crystal	symmetry	method	result
BiAsO₃	P2₁	r²SCAN, of the electrons alone, at long wavelengths	double refraction 0.104; index of refraction 2.216
NbTi₆Gd₉O₂₈	Pm	derived from displacements and Berry phases for the dielectric response (r²SCAN)	mean wavenumber of the polar vibrational modes 101 cm⁻¹